Compound, Space group, Theory, Result
SnReS2Se2, P-6m2, PBE+D3(BJ), theoretical density 6.975 g/cm^3; mean nearest-neighbor separation 2.568 Å; lattice constant a 3.453 Å; cell parameter along the c axis 12.15 Å; ⟨d⟩ from the Sn site to its 6 NNs 2.702 Å
Rb2SrBaBr6, P21/c, PBE, theoretical density 3.428 g/cm^3; mean nearest-neighbor separation 3.193 Å; lattice constant a 11.92 Å; length of lattice vector b 8.209 Å; cell parameter along the c axis 8.669 Å; cell angle beta (conventional cell) 90.50 deg